When Mn3Co4Ga (space group P4/mmm) is calculated with phonons alone in PBEsol, with the spins held in order, at 300 K, the intrinsic (phonon-limited) resistivity ρ at 300 K is 33.72 micro-ohm cm.

We ran phonons alone in r2SCAN, at 300 K on La2Pd15Cd2 (space group R-3m) (spin-orbit: if heavy) and found that its intrinsic (phonon-limited) resistivity ρ at 300 K is 68.94 micro-ohm cm and its electronic mean free path ℓ at T = 300 K is 3.8 nm.

When cubic Zr2MoIn (space group Fm-3m) (spin-orbit: if heavy) is calculated with phonons alone in r2SCAN, at 300 K, the intrinsic (phonon-limited) resistivity ρ at 300 K is 35.39 micro-ohm cm and the electron mean free path λ at 300 K (r2SCAN, with any SOC correction) is 5.1 nm.

We ran phonons alone in PBEsol, with the spins held in order, at 300 K on tetragonal Fe5Ni4 (space group I4/mmm) and found that its intrinsic (phonon-limited) resistivity ρ at 300 K is 3.45 micro-ohm cm and its electron MFP for e-ph scattering ℓ_e-ph(300 K) is 40.2 nm.